Formula, Symmetry, Theory, Calculated band gap [eV], experiment
Li2Mg(CO3)2, R3, DFT-HSE06, 5.8, -
KCu2IBr2, P-4m2, DFT-r2SCAN, 1.7, -
RbOH, "Amm2, #38", DFT-HSE06, 5.1, -
zinc-blende AlSb, -, HSEsol, 1.7, band gap 1.62 eV (zincblende)